Computed values

BIn2Ir2 (Immm, orthorhombic) by TASK => density of electronic states g(E) within roughly 0.2 eV on either side of the Fermi level 0.273 states/eV per atom